Computed values

formula  symmetry  case  theory  remark  result
ferric oxide  R3̄c, No. 167  (0001) surface plane, 6.6 Å film  DFT (r2SCAN)  -  magnetic moment 1.28 μB per atom
Ir₃Pt₂Pd  P1̄, No. 2  -  MS0  -  density of states within about 0.4 eV of the Fermi level 1.197 states/eV per atom
TaVWSi6  Fmm2  (010) surface, 4.0 Å film  PET-MAD-S 1.6 (machine-learned potential)  -  surface energy 1.94 J/m²
Mn₆Co₅Ge  Cmmm, No. 65  (010) surface plane, 12.1 Å film  PET-OMat-S (machine-learned potential)  -  surface energy 2.34 J/m²
Ti₂ZnO  P2₁/m, No. 11  neutral N in an interstitial position (Nᵢ), 32-atom cell  r2SCAN+D3(BJ)-ATM  -  density of states within about 0.4 eV of the Fermi level 0.610 states/eV per atom
Ca₂MoO₅  C2, No. 5  Na substituting for Ca (Na_Ca), 1 in 8  r2SCAN+D3(BJ)  -  net spin moment of the cell 1 μB; largest spin moment on one atom 0.515 μB
HfCdGa2  C2/m  -  MACE-MPA-0 (machine-learned potential)  -  volume 18.3 Å³ per atom
V₈Sn  I4/mmm, No. 139  (101) surface plane, 8.6 Å film  DFT (r2SCAN)  -  mean distance to the nearest neighbour 2.427 Å; distance between the film's outermost nuclei 7.139 Å; shortest distance between two atoms 2.250 Å
Nb2MoSi2  P4/mbm  -  vdW-DF2  -  formation energy -0.30 eV per atom
RuPtAl4  R-3m  Hg substituting for Al (4-fold site), 1 in 16  HSE03  -  density of states within about 0.4 eV of the Fermi level 0.386 states/eV per atom
Mg₃Y₃Pt₂Al  P6̄2m, No. 189  (101̄0) surface plane, 12.9 Å film  mBEEF  doubtful: it includes the strain energy of another functional's geometry  surface energy 1.23 J/m²
In₈Sn₃  C2/m, No. 12  -  PET-OMat-S (machine-learned potential)  doubtful: it relaxed to a cell whose proportions differ from the given one's by over 8%  formation energy -0.01 eV per atom
La₆CO₅  C2/m, No. 12  neutral H in an interstitial position (Hᵢ), 36-atom cell  HSE12s  -  density of states within about 0.4 eV of the Fermi level 0.275 states/eV per atom
Ru₃CoAl₄  I4/mmm, No. 139  (100) surface plane, 4.2 Å film  DFT-PBEsol  -  work function 4.71 eV
cristobalite-type PNO  I2₁2₁2₁, No. 24  -  PBE0  -  calculated widest gap near the Fermi level 7.573 eV; calculated gap between filled and empty levels 7.573 eV
SrBiAs  Cmcm  (001) surface, 8.7 Å film  r2SCAN+D3(BJ)+SOC  -  calculated band gap 0.00 eV
HfAg3  P4/nmm  neutral Hf vacancy, 32-atom cell, Hf-rich  DFT (r2SCAN)  -  formation energy 3.13 eV
CaFePN  P4/nmm, No. 129  -  r2SCAN-L  -  calculated band gap 0.00 eV
cubic BaFeO3  Pm-3m  K substituting for Ba, 1 in 8  PBEsol+DMFT  -  largest lasting moment of a d shell in the paramagnet 3.702 μB; largest instantaneous moment of a d shell 3.874 μB
Y₃Co₂Zn  P4/mmm, No. 123  -  PET-OMat-S (machine-learned potential)  -  shear modulus (Hill average) 28.05 GPa; Young's modulus (Hill average) 74.05 GPa; elastic constant C11 118.4 GPa; elastic constant C12 46.50 GPa; elastic constant C13 52.21 GPa; elastic constant C33 84.32 GPa
Pb₂CdSnTe₄  R3m, No. 160  (112̄0) surface plane, 6.7 Å film  hybrid DFT (HSE06)  -  calculated smallest direct gap 0.745 eV
HfZr3Ti4N4  Pm  O substituting for N (next to 5 Ti and 1 Zr), 1 in 8  DFT-PBEsol  -  density of states within about 0.4 eV of the Fermi level 0.525 states/eV per atom
Cs₈S₂TeSe  C2/m, No. 12  -  DFT (r2SCAN)  -  electron effective mass 0.35 electron masses
RbMn₃Cr₂S₈  C2/m, No. 12  -  SevenNet-l3i5 (machine-learned potential)  -  volume 18.6 Å³ per atom
A15 Nb3Sn  Pm-3n  In substituting for Nb, 1 in 24  DFT-PBEsol  -  density of states within about 0.4 eV of the Fermi level 0.933 states/eV per atom
BaAgSi  P6₃/mmc, No. 194  -  HISS  -  calculated band gap 0.00 eV
ZrSn₂Se₆  -  P substituting for Se (P_Se) in a sheet, 1 in 24  DFT (r2SCAN)  -  substitution energy 2.13 eV
HfPt₂S₃Se₃  P3m1, No. 156  Sb substituting for Se (Sb_Se) (site 2 of 3), 1 in 12  r2SCAN+D3(BJ)  -  substitution energy 2.59 eV
Y₃CuZnAg  I4/mmm, No. 139  -  PET-OMAD-S (machine-learned potential)  -  transverse speed of sound in a polycrystal 2.148 km/s; elastic Debye temperature 256.6 K
AsP  -  Pb substituting for As (Pb_As) in a sheet, 1 in 16  PET-OMat-S (machine-learned potential)  -  substitution energy 0.53 eV
La₂GaAl₇  P4̄m2, No. 115  -  AM05  -  formation energy -0.34 eV per atom
CePd₂Si₂  -  (100) slab, about 8 Å thick, with La for the outermost Ce  DFT (r2SCAN)  -  magnetic moment 0.08 μB per atom